DFT results

crystal	symmetry	case	functional	result	experiment
BaHfF6	R-3	-	r²SCAN	density 6.02 g/cm³; energy above competing phases 29 meV/atom; cohesive energy 5.87 eV/atom	-
Hg3NbF6	P-31m	-	rev-vdW-DF2	density 7.76 g/cm³; energy above competing phases -43 meV/atom; states at Fermi level 0.09 per eV per atom	-
CsTlBi2S4	R-3m	-	r2SCAN+rVV10	density 6.46 g/cm³; energy above competing phases 1 meV/atom; cohesive energy 3.28 eV/atom	-
Ni2Zn3	P4/m	-	r²SCAN	density 8.69 g/cm³; energy above competing phases 27 meV/atom; cohesive energy 2.95 eV/atom; states at Fermi level 0.40 per eV per atom	-
CeFePN	P4/nmm	-	r²SCAN	density 6.25 g/cm³; energy above competing phases 38 meV/atom; cohesive energy 5.37 eV/atom; states at Fermi level 0.06 per eV per atom	-
TlAgHfTe3	P2_1/m	-	r²SCAN	density 7.90 g/cm³; energy above competing phases -15 meV/atom; cohesive energy 3.66 eV/atom	-
NaZr2NbN4	Cmmm	-	r²SCAN	density 6.29 g/cm³; cohesive energy 6.25 eV/atom; states at Fermi level 0.25 per eV per atom	-
Heusler Ni2MnSn	Fm-3m	-	r²SCAN	density 8.86 g/cm³; energy above competing phases 10 meV/atom; cohesive energy 4.19 eV/atom; states at Fermi level 0.50 per eV per atom	-
LuScAl2O6	P31m	NM calculation	r²SCAN	density 5.74 g/cm³; cohesive energy 6.81 eV/atom	-
NaH (sodium hydride)	Fm-3m	-	r²SCAN	density 1.45 g/cm³; energy above competing phases -288 meV/atom; cohesive energy 1.99 eV/atom	density = 1.36 g/cm³ (rock-salt), cohesive energy = 91.7 kcal/mol (atomization energy per formula unit)
NbSeS	P6_3mc	-	r2SCAN+rVV10	density 5.40 g/cm³; energy above competing phases 10 meV/atom; cohesive energy 5.30 eV/atom; states at Fermi level 0.44 per eV per atom	-
InSnTe	R-3m	-	r2SCAN+rVV10	density 5.58 g/cm³; energy above competing phases 16 meV/atom; cohesive energy 3.15 eV/atom	-
La2ScIn	P4/mmm	-	r²SCAN	density 6.16 g/cm³; energy above competing phases 66 meV/atom; cohesive energy 3.89 eV/atom; states at Fermi level 0.93 per eV per atom	-
B2 MgRh	-	-	r²SCAN	density 7.16 g/cm³; energy above competing phases -75 meV/atom; cohesive energy 4.04 eV/atom; states at Fermi level 0.45 per eV per atom	-
LaScBe4C4	P4/mmm	-	r²SCAN	density 4.72 g/cm³; cohesive energy 5.66 eV/atom; states at Fermi level 0.288 per eV per atom	-
KNaRe2N4	P-3m1	-	r²SCAN	density 9.07 g/cm³; states at Fermi level 0.01 per eV per atom	-